Computed values

Crystal & Symmetry & Case & Method & Remark & Result \\
\hline
Ge & P43212 & neutral Ge vacancy (site 2 of 2), 24-atom cell, from the pure elements & LDA & doubtful: it includes the strain energy of another functional's geometry & formation energy 2.1 eV \\
perovskite RbMnF$_3$ & - & - & LDA & - & largest spin moment on one atom 4.310 μB \\